Computed values

compound	symmetry	functional	remark	result
K3B2Ta2NbO12	Amm2	rSCAN	-	calculated band gap 2.7 eV
Ti3Mn3Sn2	P-6m2	revTPSS	doubtful	density of states within about 0.2 eV of the Fermi level 1.115 states/eV per atom; spin polarisation near the Fermi level -17.34 %; largest spin moment on one atom 2.106 μB